First-principles data

CoSi (cobalt monosilicide) [Pnma]; PBEsol; formation energy -0.60 eV/atom [measured: CoSi (P213): formation enthalpy -100 kJ/mol (298 K)]
beta-Ga2O3 [C2/m], (100) surface, 11.9 Å film; LDA (remark: doubtful: it includes the strain energy of another functional's geometry); surface energy 0.80 J/m2
Sn2Ge6S3Se5 [Pm]; rev-vdW-DF2; formation energy -0.34 eV/atom
ZrNCl [R-3m]; LDA; hole mass (harmonic mean over directions) 0.817 m_e